Simulation summary

Within RS-DDH, Sr2ZnSe2F2 (P-4m2) (on the lattice of Sr2ZnTe2F2) is found to have a calculated electronic band gap of 2.9 eV.
Within DFT-HSE06, NiFePt2Ca4N2 (I4/mmm) (remark: doubtful) is found to have a calculated electronic band gap of 0.0 eV.
Ga2BaTe4 (P4/nbm) was studied in r²SCAN+D3(BJ)-ATM, where its calculated electronic band gap equals 0.8 eV.
Within r²SCAN+D4, AuPS2 (Pm) is found to have a calculated electronic band gap of 0.8 eV.
IrNaS2 (P-3m1) was studied in DFT-HSE06, where its calculated electronic band gap equals 2.2 eV.
Within DD-PBE0, BaHOBr (P6_3mc) is found to have a calculated electronic band gap of 7.3 eV.
Within DD-RSH-CAM, Au2RbK2CsP2 (Pm) (biaxial ε∥ = -1%, (001) plane) is found to have a calculated electronic band gap of 1.9 eV.
Within HSEsol, ZnPt5 (P4/mmm) is found to have a calculated electronic band gap of 0.0 eV.
Within HISS, Au4V3Nb5 (P1) is found to have a calculated electronic band gap of 0.0 eV.
Within evGW@r²SCAN, Au4Rb6BrCl (I4/mmm) (fixed Cs6Au4BrCl cell) is found to have a calculated electronic band gap of 3.0 eV.
AlZnNO (Pmc2_1) was studied in B3PW91, where its calculated electronic band gap equals 3.8 eV.
Within HSEsol, ordered ScTe0.5Se0.5 (P-6m2) (ε_[0001] = +1.5%, uniaxial) is found to have a calculated electronic band gap of 0.0 eV.